Calculated properties

Task: estimate the r²SCAN result for the Co_Ir defect (site 3 of 3) in VCr4Ir5 (P4/mmm) (10% Co doping).
Answer: cell parameter a 2.654 Å, c 18.25 Å, average distance from the impurity site to the 12 nearest atoms 2.596 Å and ΔV/V (per-atom volumes) -1.558 %